| Compound | Case | Method | Remark | C_Q(¹¹⁵In) [MHz] | Quadrupolar asymmetry parameter η_Q |
|---|---|---|---|---|---|
| a-InGaZnO4 at a low density of 4.75 g/cm³ | In atom (with a share of the trapped electrons; neighbours O at 2.20, 2.22 and 2.22 Å; nearest metal In at 3.24 Å; 2.84 Å from the defect) at interstitial H (charge -1; as a hydroxyl; nearest metals Zn at 2.6 Å, In at 2.8 Å, In at 2.8 Å, Zn at 2.9 Å and Zn at 3.1 Å) | HSE06 on r2SCAN geometries | such values missed their lab check, which had only other elements; a learned potential made the glass; it may ionize in a larger cell; metals trap two of the electrons, and in HSE06 such forms are almost never as stable as charge +1 | 171 | 0.69 |